Computed values

crystal; space group; method; result; lab value
NbHf5C4; P-3m1, no. 164; DFT-PBEsol; calculated band gap 0.0 eV; -
stannous bromide (SnBr2); Pnma, no. 62; PBE0@PBE; calculated lowest direct bandgap 4.322 eV; band gap = 3.4 eV